{"compound": "the gas-phase reaction SbMe2(SMe) → SbMe2 + SMe", "method": "ωB97M(2)//PBE0-D3(BJ)", "remark": "not checked against measurements", "bond dissociation energy at 298 K (as an enthalpy) [kJ mol⁻¹]": 251.7}
{"compound": "the reaction MoO2(CH3)I* + H* → MoO2I* + CH4* on Mo(110)", "method": "r2SCAN+rVV10//rev-vdW-DF2", "remark": "the same calculation in rev-vdW-DF2 missed its lab check; the saddle is only one stage's, and another may be higher; DFT didn't follow the whole path", "transition-state energy relative to the separately adsorbed reactants [eV]": 0.75}
{"compound": "(2×1)-reconstructed Si(100) surface with each dimer atom capped by one H", "system": "surface Si atom (bonded to H and 2 Si, and to N of the adsorbate; 0.1 Å above the adsorbate-free surface's top heavy atom) beside reacted Co(CO)3(NO) (inserted into a surface Si-Si bond), coverage 0.85 per nm²", "method": "r2SCAN+rVV10", "remark": "other products may be lower", "Si-H bond distance [Å]": 1.49, "shortest Si–Si bond length [Å]": 2.34, "maximum Si–Si bond length [Å]": 2.36, "Si(surface)-N(adsorbate) bond distance [Å]": 1.78}
{"compound": "glassy Y2Si2O7", "system": "reaction Si-O + H2O → Si-OH + H-O of one molecule with one Si-O bond, at one 1.62 Å bond picked for a low transition state, with the attacked Si bonded to 4 O, and the leaving O to 1 Si and 2 Y at angles of 94° and 126° to the bond", "method": "transition-state theory on r2SCAN+rVV10", "remark": "not checked against measurements; a learned potential made the glass; other bonds change too; the search is unsure in glasses with a metal; the attacked bond doesn't fully break; no tunnelling or back reaction", "log₁₀ of the pseudo-first-order rate constant per bond in s⁻¹, in equilibrium with gas at 1 bar and 400 °C": 2.2, "log₁₀ of the pseudo-first-order rate constant per bond in s⁻¹, in equilibrium with gas at 1 bar and 900 °C": 3.4}
{"compound": "Si3N4 on Si(001)", "system": "N atom (bonded to 3 Si at 1.75 to 1.79 Å; 4.4 Å into the amorphous Si3N4 from the interface) in a stack", "method": "HSE06 ΔSCF", "remark": "atoms' shifts narrowly missed their lab check; one small model of the interface", "ΔEB(N 1s) referenced to the average line position inside the a-Si3N4 layer [eV]": 0.11}
{"compound": "substitutional N on the O site in amorphous In-Zn-O (In:Zn = 1:3)", "system": "at an O site originally bonded to In at 2.08 Å, In at 2.11 Å, Zn at 2.15 Å, In at 2.35 Å", "method": "HISS", "remark": "a learned potential made the glass; not checked against measurements, and a related check on crystals missed; one site in one model", "ΔE_rxn of O vacancy filling (½N2 reference, charge 0 → -1, EF = EC, negative when favored) [eV]": 0.78, "ΔE_rxn of O vacancy filling (½N2 reference, charge +2 → -1, EF = EC, negative when favored) [eV]": 0.69}
{"compound": "amorphous oxide of In and Zn in the atomic ratio 1:5", "system": "Zn atom (bonded to 5 O; to 4 O without the defect; 3.49 Å from the defect) at an O vacancy holding two H (charge +2; as one H on metal and a hydroxyl; the missing O was bonded to 3 In; nearest metals In at 2.1 Å, In at 2.2 Å, In at 2.9 Å, Zn at 3.5 Å and In at 3.6 Å)", "method": "r2SCAN meta-GGA", "remark": "such values missed their lab check; a learned potential made the glass", "zinc-67 quadrupolar coupling C_Q [MHz]": 27.2, "ηQ": 0.49}
{"compound": "gas-phase reaction Co(allyl)(CO)3 → Co(allyl)(CO)2 + CO", "method": "PBE0-D3(BJ)", "reactant Co-C distance to the leaving group [Å]": 1.797, "Wiberg-Mayer bond order to the leaving group (total)": 0.64, "inverse compliance constant of the breaking bond [N/m]": 248, "sum of Bader atomic charges over the leaving ligand in the reactant [e]": -0.16, "electronic dissociation energy to frozen fragments [kJ mol⁻¹]": 164}
{"compound": "gas-phase formation of Rh(CH2CHCH2)2Cl and Al(CH2CHCH2)(CH3)2 from Rh(CH2CHCH2)3 and Al(CH3)2Cl via ligand exchange", "method": "ωB97M-V//ωB97X-D3(BJ)", "remark": "not checked against measurements", "enthalpy of the singlet transition state for step 1 of 2 relative to the separated reactants at 298 K [kJ mol⁻¹]": 14.6}
{"compound": "gas-phase dissociative electron attachment e⁻ + MeCH=NH → HCNH⁻ + CH3", "system": "parent molecule: ethanimine", "method": "r2SCAN-D4//ωB97X-D3(BJ)", "remark": "not checked against measurements", "0 K thermochemical limit for the reaction [eV]": 3.32}
{"compound": "Cr_N in free-standing monolayer h-BN", "method": "r2SCAN+rVV10", "remark": "the conduction band edge is a weakly bound state; such values missed their lab check", "(2+/+) level's depth below the conduction band minimum [eV]": 6.55, "(+/0) level's depth below the conduction band minimum [eV]": 4.13, "(0/-) level's depth below the conduction band minimum [eV]": 1.26}
{"compound": "amorphous phase of In-Ga-Zn-O with 2:2:1 cation stoichiometry", "system": "O atom (bonded to 2 In and 1 Zn at 1.89 to 2.12 Å), defect-free, quenched sample 3", "method": "r2SCAN with semicore states", "remark": "such values missed their lab check; a learned potential made the glass", "¹⁷O quadrupolar coupling constant C_Q [MHz]": 5.00}